Calculations on Se2S [C2] with r2SCAN+D3(BJ) (remark: doubtful: it includes the strain energy of another functional's geometry) yield a mixing energy relative to Se and S in the P3121 structure of 27.46 meV/atom.
Calculations on monoclinic S₁₁Se [#5] with PBE+D3(BJ) (remark: doubtful: the cell and its end members may not have kept one structure) yield a mixing energy relative to Se and S in the P3121 structure of 12.18 meV/atom.
With PBE+D3(BJ), we obtain for SeS5 [C2] a mixing energy relative to Se and S in the P3121 structure of 16.43 meV/atom.